First-principles data

With HSE06, we obtain for KAg₂AsSe₄ (I4̄2m) a calculated direct gap Eg^dir of 0.99 eV.

Calculations on Pb₂PtO₄ (Pbam) with HSE06 yield a calculated direct gap Eg^dir of 1.09 eV.